DFT results

According to DFT (r2SCAN), KLiAg2I4 (I222) has a calculated energy gap of 2.06 eV.

According to BEEF-vdW, substitutional magnesium on the silver site in Na2AgSbCl6 (R3) (1 out of 4) (remark: doubtful: it includes the strain energy of another functional's geometry) has a substitutional energy of -1.63 eV.

At the hybrid DFT (HSE06) level, neutral nitrogen in an interstitial position in Mg14MnGa (P-6m2) (48 atoms/cell) (remark: doubtful) shows a total spin moment per cell of 12.88 μ_B.

At the r²SCAN+rVV10 level, substitutional chromium on the molybdenum site in molybdenum mononitride (MoN) (P3m1) (1 out of 18) shows a substitutional energy of -0.55 eV.

At the PBEsol+DMFT level, Cr3Ge (Pm-3n) shows a maximum dynamically screened moment of a d shell in the paramagnetic state of 0.192 μ_B and a max. d-shell μ_inst of 1.961 μ_B.

According to DFT (PBEsol), HfFe4Al (F-43m) has an a-axis length of 6.719 Å.

At the hybrid DFT (HSE06) level, a (110)-oriented surface of Ni4Si (I4/m) (slab thickness = 11.5 Å) shows a workfunction of 4.45 eV.

According to DFT (r2SCAN), a neutral vacancy on the hafnium sublattice (site 3 of 3) in Hf3ZrC2N2 (P4mm) (32 atoms/cell) has an avg. 1NN radial relaxation around the defect (+ outward, − inward) of 0.124 Å and a largest atomic shift in the host crystal of 0.131 Å.

At the PET-OMat-S (machine-learned potential) level, Ti4SnC2P (P-6m2) shows a Hill shear modulus of 110.4 GPa, a VRH-averaged elastic modulus E of 266.4 GPa, an elastic modulus C11 of 269.8 GPa, an elastic modulus C12 of 81.03 GPa, an elastic modulus C13 of 88.44 GPa and an elastic modulus C33 of 313.4 GPa.

At the hybrid DFT (HSE06) level, MnP-type platinum silicide shows a N(E) within ~0.4 eV of E_F of 0.200 states/eV per atom.

According to DFT (r2SCAN), substitutional selenium on the tellurium site in Li8N2Te (I4_1md) (1 out of 4) has an a-axis length of 7.132 Å, a length of lattice vector c of 10.12 Å, an average distance from the dopant site to its 12 nearest neighbors of 2.916 Å and a ΔV_atom/V_atom of -1.661 %.

At the hybrid DFT (HSE06) level, NbVCo2Ge2 (Pm) shows a calculated largest gap near E_F of 1.541 eV and a calculated occupied-unoccupied gap of 1.541 eV.